First-principles data

PET-OMat corrected by r2SCAN gives TbPO4 (P21/c) a max(αa, αb, αc) − min(αa, αb, αc) for 300–1200 K (MD, DFT-corrected potential) of 2.5 10⁻⁶/K and an absolute value of the average linear CTE (300–1200 K) of 11.11 10⁻⁶/K.
PET-OMat corrected by r2SCAN gives SnVO4 (I41md) (temperature: 1200) a max(αa, αb, αc) − min(αa, αb, αc) for 300–1200 K (MD, DFT-corrected potential) of 3.3 10⁻⁶/K and an absolute value of the average linear CTE (300–1200 K) of 9.4 10⁻⁶/K.
PET-MAD corrected by r2SCAN predicts that cassiterite (SnO2) (temperature: 1200) has a max(αa, αb, αc) − min(αa, αb, αc) for 300–1200 K (MD, DFT-corrected potential) of 0.4 10⁻⁶/K and an absolute value of the average linear CTE (300–1200 K) of 6.5 10⁻⁶/K.
PET-OMat corrected by r2SCAN predicts that MnPd3O8 (R-3m) has a max(αa, αb, αc) − min(αa, αb, αc) for 300–1200 K (MD, DFT-corrected potential) of 0.3 10⁻⁶/K and an absolute value of the average linear CTE (300–1200 K) of 7.9 10⁻⁶/K.